First-principles data

[PBEsol] hexagonal ZnO in #186, wurtzite-type, sheared along [0001] on (10-10) with the remaining stresses relaxed to zero: shear force per unit deformed area at 21% shear strain = 7.59 GPa, shear force per unit deformed area at 24.5% shear strain = 8.81 GPa, shear force per unit deformed area at 28% shear strain = 9.96 GPa
[HSE06] sinoite (Si2N2O), zinc substitutional on silicon, charge +1, spin 3/2, about C1 symmetry, nucleus: O with 2 Si at 1.61 to 1.64 Å, 3.57 Å from the atom with the most spin (remark: not fully relaxed): p-projected spin magnetization within the atom's PAW sphere = 0.022 electrons
[LAK on r2SCAN geometries] amorphous InGaZnO4 of low density (5.24 g/cm³), Zn atom (bonded to 4 O at 1.88 to 2.06 Å), defect-free, quenched sample 5 (remark: such values missed their lab check; a learned potential made the glass): ⁶⁷Zn quadrupolar coupling constant C_Q = 26.0 MHz
[r2SCAN+rVV10] CO2 adsorbed on a free monolayer of WSe2, coverage 0.66 per nm², intact (remark: not checked against measurements): adsorption energy (negative if bound) = -0.18 eV
[r2SCAN] Hf interstitial defect in the vicinity of the monoclinic HfO2(001)/a-SiO2 interface, amorphous SiO2 layer, 1.1 Å away from interface 2, bonded to 5 oxygen atom(s) when the charge is +4 and 6 when it is -2 (remark: one site in one model; includes a wider rearrangement of the stack; the defect moves or rebonds away from this site; the same calculation in HSE06 missed its lab check): spacing of the (q/q−1) and (q+1/q) charge transition levels, U_eff = ε(q/q−1) − ε(q+1/q), at q = +2 = 1.95 eV, spacing of the (q/q−1) and (q+1/q) charge transition levels, U_eff = ε(q/q−1) − ε(q+1/q), at q = +1 = -0.77 eV, spacing of the (q/q−1) and (q+1/q) charge transition levels, U_eff = ε(q/q−1) − ε(q+1/q), at q = 0 = 1.98 eV, spacing of the (q/q−1) and (q+1/q) charge transition levels, U_eff = ε(q/q−1) − ε(q+1/q), at q = -1 = -0.22 eV
[DD-PBE0] N_O in amorphous In-Ga oxide (In:Ga = 1:2), O site originally coordinated by three Ga at 1.90, 1.90 and 1.97 Å and one In at 2.54 Å (remark: a learned potential made the glass; not checked against measurements, and a related check on crystals missed; one site in one model): transition level ε(-1/+1) measured down from the CBM = 1.92 eV, transition level ε(-1/+1) measured from the VBM = 2.15 eV
[HSE06 on r2SCAN+rVV10 geometries] Hf0.5Zr0.5O2 (polar orthorhombic Pca2₁) doped with Gd on 6.25% of the cation sublattice and charge-balanced by vacancies on 1.56% of O sites, Hf15Zr15Gd2O63 SQS supercell, one configuration, matched to the polar phase's (001) plane at -1% biaxial strain, own lowest-energy orientation (remark: not checked against measurements; 4f levels left out): highest occupied energy level vs. that of the ferroelectric Pca2_1 film, aligned on the anions = 0.00 eV, conduction band minimum relative to that of the polar Pca21 film (aligned at the anions) = 0.00 eV
[PBEsol] low-cristobalite SiO2(101) (single-silanol coverage: 4.9 nm⁻²), band of the Si-O stretch of OH bonded to Si (mixed with the motion of the slab's own bonds; one mode per cell) at the reacting site after the step O-H* + RuCp2 → O-Ru(C5H5)* + CpH, 1.6 nm² per periodic cell (remark: not checked against measurements; the product may have lower forms; rough, from few k-points): IR intensity per cell summed over both in-plane directions = 230 km/mol
[HSE06 on r2SCAN geometries] In-Ga-O in the amorphous phase (In:Ga at. ratio 3:1), O atom (bonded to 4 In; 2.87 Å from the defect) at an O vacancy (charge 0; the missing O was bonded to 4 In; nearest metals In at 1.8 Å, In at 2.2 Å, In at 2.3 Å, In at 2.4 Å and Ga at 3.6 Å) (remark: such values missed their lab check; a learned potential made the glass): ¹⁷O quadrupolar coupling constant C_Q = 3.15 MHz
[B3LYP-D4/C-PCM] first transition state (TS1) of aqueous Si–N bond cleavage by H2O, assisted by H2SO4, in the Si(NHSiH3)3-NH2 cluster model of silicon nitride, 3 further explicit waters, etchant at 1 mol/L, its parts already together, associative path; at this point: Si-O forms: interatomic distance r(Si-N) for the bond to the departing group = 1.910 Å, imaginary frequency magnitude = 68 1/cm, forming Si–O bond distance = 2.369 Å, angle between the forming bond and the leaving-group bond = 176 °
[PBEsol on HSE06 geometries] amorphous HfO2 on an amorphous In3GaZn2O8 substrate, model's only O atom bonded to two Zn and one In in the amorphous In3GaZn2O8 in a stack (remark: atoms' shifts narrowly missed their lab check; one small model of the interface): initial-state O 1s BE shift vs. the mean BE inside a-In3GaZn2O8 = -0.08 eV
[r2SCAN-D4//ωB97X-D3(BJ)] dissociative electron capture by gaseous HfFCl to give HfCl + F⁻ (remark: not checked against measurements): reaction threshold energy from thermochemistry at 0 K = 3.70 eV